DFT results

CaYNi₂As₂ (space group P6₃/mmc), nickel-site copper (Cu_Ni), 1 in 12
functional: MACE-MPA-0 (machine-learned potential)
substitution energy: 0.2 eV

Ti₃Nb₂C₄ (space group C2/m)
functional: r2SCAN+SOC
calculated Eg: 0.0 eV

YLuO3 (space group R3c), (11-20) surface, 8.5 Å film
functional: WC
electron affinity: 2.1 eV

ordered CdS₀.₄Se₀.₄Te₀.₂ (space group Cm)
functional: PBEsol
conduction-band effective mass: 0.06 m0